- tetragonal Sr2Zn5Si3 (P4mm): r²SCAN E_f -0.36 eV per atom
- rhombohedral calcium cyanamide (R-3m): r²SCAN E_f -1.02 eV per atom [experiment: formation enthalpy = -85 kcal/mol (298 K)]
- CeIr (Cmcm): r²SCAN E_f -0.86 eV per atom
- ZnMo3S4 (P1): r²SCAN E_f -0.78 eV per atom
- beta-tellurium monoiodide (C2/m): r2SCAN+rVV10 E_f -0.09 eV per atom [experiment: TeI (α, P-1): formation enthalpy = -7.95 kJ/mol (298.15 K, vapour pressure)]
- orthorhombic RbLiCl2 (Cmcm): r2SCAN+rVV10 E_f -2.21 eV per atom
- trigonal Ga2GeSe2 (P3m1): r2SCAN+rVV10 E_f -0.53 eV per atom
- LiMgSiPN4 (I-4): r2SCAN+rVV10 E_f -1.21 eV per atom
- thiospinel CuRh2S4: r²SCAN E_f -0.58 eV per atom
- tetragonal TaVH3 (P4/nmm): r²SCAN E_f -0.16 eV per atom
- NaLuPd6O8 (Pm-3): r²SCAN E_f -1.25 eV per atom
- LiPdH (I4122): r²SCAN E_f -0.39 eV per atom
- tetragonal Ba4Mo5O15 (P4/m): r²SCAN E_f -2.57 eV per atom
- Nb2CN (R-3m): r2SCAN+rVV10 E_f -0.98 eV per atom
- orthorhombic HfNiSb (Pnma): GGA-PBE E_f -0.50 eV per atom
- K2AuNbO4 (Amm2): r2SCAN+rVV10 E_f -2.12 eV per atom
- trigonal Rb2Ge2Si2O7 (P-31m): r2SCAN+rVV10 E_f -2.37 eV per atom
- Ta3AlC2 MAX phase: r²SCAN E_f -0.65 eV per atom
- wurtzite indium(III) arsenide: r2SCAN+rVV10 E_f -0.35 eV per atom [experiment: InAs (F-43m): formation enthalpy = -13.9 kcal/mol (298 K, hot-zone calorimetry)]
- trigonal Pb2Ge7Te9 (P31m): r2SCAN+rVV10 E_f -0.12 eV per atom
- orthorhombic RbLiHfTe3 (Pnma): r²SCAN E_f -1.16 eV per atom
- tetragonal Cs2SnP2O7 (P4bm): r2SCAN+rVV10 E_f -2.34 eV per atom
- SnS (Pmn21): r2SCAN+rVV10 E_f -0.47 eV per atom [experiment: SnS (Pnma): formation enthalpy = -100 kJ/mol (298 K)]
- Tl4TiS4 (P21/c): r2SCAN+rVV10 E_f -0.83 eV per atom
- cubic magnesium thioaluminate (Fd-3m): r²SCAN E_f -1.38 eV per atom
- Sr2CaP2 (Cmc21): r²SCAN E_f -1.28 eV per atom
- tetragonal La2PdSb2 (P-4m2): r2SCAN+rVV10 E_f -1.33 eV per atom
- monoclinic CsZnAs (C2/m): r2SCAN+rVV10 E_f -0.56 eV per atom
- hexagonal LiPtSb (P63mc): r²SCAN E_f -0.64 eV per atom
- tetragonal LiCd3 (I4/mmm): GGA-PBEsol E_f -0.19 eV per atom
- trigonal GaAl (P-3m1): r²SCAN E_f 0.05 eV per atom
- tetragonal Li2MgSnTe4 (I-42m): r²SCAN E_f -0.79 eV per atom